DFT results

r2SCAN+rVV10 gives PbNdO [P4/nmm] a mean atomic volume of 23 Å^3/atom.